Calculated properties

compound, space group, theory, remark, result
Pd1 Rh2 Zn3 Zr3, P-62m, r²SCAN, "metallic, and in good metals electrons carry most of the heat", "electronic thermal conductivity from the Wiedemann–Franz law at room temperature 11 W/mK; K/μ 3.47; compressional wave velocity 4.90 km s⁻¹; transverse sound velocity 2.24 km s⁻¹; average speed of sound 2.52 km s⁻¹; Debye characteristic temperature 292 K; κ_L,min 0.79 W/mK"
Ir2 Mo1 Ti3, Cmmm, r²SCAN, "metallic, and in good metals electrons carry most of the heat", "electronic thermal conductivity from the Wiedemann–Franz law at room temperature 39 W/mK; K/μ 2.14; compressional wave velocity 5.66 km s⁻¹; transverse sound velocity 3.04 km s⁻¹; average speed of sound 3.39 km s⁻¹; Debye characteristic temperature 410 K; κ_L,min 1.1 W/mK"
Mg4Rh7As6, Im-3m, r²SCAN, "metallic, and in good metals electrons carry most of the heat", "electronic thermal conductivity from the Wiedemann–Franz law at room temperature 12 W/mK; K/μ 2.13; compressional wave velocity 5.52 km s⁻¹; transverse sound velocity 2.97 km s⁻¹; average speed of sound 3.31 km s⁻¹; Debye characteristic temperature 395 K; κ_L,min 1.0 W/mK"
Ag1 Zn1 Zr1, P-6m2, r²SCAN, "metallic, and in good metals electrons carry most of the heat", "electronic contribution to the thermal conductivity (WF law, PBEsol, 300 K) 20 W/mK; K/μ 2.62; compressional wave velocity 4.49 km s⁻¹; transverse sound velocity 2.26 km s⁻¹; average speed of sound 2.53 km s⁻¹; Debye characteristic temperature 289 K; κ_L,min 0.74 W/mK"